Calculated properties

Crystal; Symmetry; System; Method; Remark; Result
ion-pair production in the gas phase (e + LaCl3(C2H4) → C2H4⁺ + LaCl3⁻ + e); -; -; CCSD(T)//ωB97X-D3(BJ); not checked against measurements; thermochemical reaction threshold ΔE(0 K) 9.65 eV
Rh; Fm-3m; under a constant hydrostatic tension of 2 GPa, in tension along [111], other stresses relaxed, stress and strain counted from the hydrostatic state; DFT-r2SCAN; "run without spin, though a magnetic state lies lower at the highest stress; past the first instability in r2SCAN"; strain perpendicular to both the pulling direction and [1-10] at 25% axial extension -3.2 %